DFT results

Crystal	Symmetry	Method	Calculated bandgap energy [eV]
tetragonal MnPdNiGa	No. 119	r²SCAN	0.00
tetragonal U4Ir4GaSn	No. 83	HISS	0.00